DFT results

Sc$_4$In$_2$O (#139) / PBEsol / bulk modulus K: 84 GPa
Y2CI2 (P-3m1) / rVV10 / volume per atom: 27.4 Å^3/atom
TiNbCo6 (Fm-3m), V substituting for Ti, 1 in 4 / PBEsol / ΔE$_{sub}$: 0.37 eV
(100) ZrIrAs surface (#44), 6.2 Å slab / PBEsol / computed VBM–CBM gap: 0.00 eV
Sc$_3$Ru$_2$Ga (#123) / TM / computed VBM–CBM gap: 0.00 eV
BeHg$_3$S$_4$ (#121), Ag atom occupying a Hg lattice site (site 1 of 2), 1 in every 24 substituted / PBEsol / ΔE$_{sub}$: 0.79 eV
(10-10) CrRu$_2$ surface (#194), 10.7 Å slab / r²SCAN (remark: doubtful) / magnetic moment per atom: 0.21 μB/atom
La$_3$FeC$_3$ (#63) / PET-OMat-S (machine-learned potential) / lowest zone-centre optic mode frequency (negative when imaginary): 78.79 cm^-1
AgBSe$_2$ (#122) / r2SCAN+D3(BJ)-ATM / E$_f$: -0.13 eV/atom
TiSn2S2Se4 (C2/m) / LDA / electronic DOS in a window of about ±0.4 eV centered on the Fermi energy: 0.266 states/eV per atom
(100) CsMgBi surface (#129), 12.5 Å slab / r²SCAN / specific surface energy: 0.35 J m⁻²
SrSn2Te3 (Pmc21) / MACE-MPA-0 (machine-learned potential) (remark: without LO-TO splitting) / highest optical phonon frequency at Γ: 135 cm^-1
Nb$_5$Pd$_2$ (#139), neutral Pd-on-Nb antisite (next to 9 Nb and 5 Pd), 35 atoms per supercell / r²SCAN / mean outward relaxation of the nearest neighbours around the defect: -0.001 Å / largest displacement magnitude among host-lattice atoms: 0.040 Å
Ti2CrCN2 (I4mm) / PBEsol (remark: not the ground state) / C$_{13}$: 117.7 GPa / C$_{33}$: 623.0 GPa / C$_{44}$: 159.3 GPa / max. atomic spin moment m$_s$: 2.004 μ_B / Poisson's ratio (Voigt–Reuss–Hill average): 0.220
Sc$_6$SnPbS (#156) / SCAN / electronic DOS in a window of about ±0.4 eV centered on the Fermi energy: 1.048 states/eV per atom
beta-OsP4 (P-1), (001) surface, 18.7 Å film / optB88-vdW / IP: 5.28 eV
B2 VRu (Pm-3m) / HSE06 / electronic DOS in a window of about ±0.4 eV centered on the Fermi energy: 1.167 states/eV per atom
TiAl$_2$ (#141), Zr atom occupying a Ti lattice site, 1 in every 8 substituted / PET-OMat-S (machine-learned potential) / ΔE$_{sub}$: -0.08 eV
SiAs, neutral Si-site vacancy (site 2 of 3) in a sheet, 36 atoms per supercell / r²SCAN / IP: 5.27 eV
Ta7W (P-4m2) / MS-B86bl / electronic DOS in a window of about ±0.4 eV centered on the Fermi energy: 1.045 states/eV per atom / mixing energy relative to W and Ta in the Pm-3n structure: 6.525 meV per atom
Rb$_2$KMnF$_6$ (#87), S atom occupying a F lattice site (4-fold site), 1 in every 18 substituted / PBEsol / ΔE$_{sub}$: 3.67 eV
Mn3Ni (I4/mmm), (100) surface, 7.0 Å film / r²SCAN / magnetic moment per atom: 2.83 μB/atom
NiGa$_2$O$_4$ (#141), Pb atom occupying a Ga lattice site, 1 in every 8 substituted / r²SCAN (remark: doubtful: the cells may be in different spin or electronic states, so their differences needn't come from the stated change) / electronic DOS in a window of about ±0.4 eV centered on the Fermi energy: 0.177 states/eV per atom / near-E$_F$ spin polarization: -80.37 % / max. atomic spin moment m$_s$: 1.647 μ_B
ScPd$_6$Sb (#123) / PBEsol+DMFT / largest screened d-shell local moment in the paramagnetic phase: 0.005 μ_B / maximum short-time (τ = 0) d-shell moment: 0.678 μ_B / m*/m$_{band}$: 1.027